Within DFT-r2SCAN, a bromine-on-selenium substitution (Br_{Se}) in defect chalcopyrite HgGa2Se4 (1 of 20 replaced) is found to have an a-axis length of 5.916 Å, a lattice parameter c of 10.73 Å, a mean dopant–neighbour distance over the 3 closest atoms of 2.772 Å and a volume change per atom of 2.593 %.
Within DFT-r2SCAN, a gold-on-platinum substitution (Au_{Pt}) (6-fold site) in jacutingaite (Pt2HgSe3) (dopant: Au, 8.33%) is found to have an a-axis length of 7.474 Å, a lattice parameter c of 5.364 Å, a mean dopant–neighbour distance over the 6 closest atoms of 2.688 Å and a volume change per atom of 0.475 %.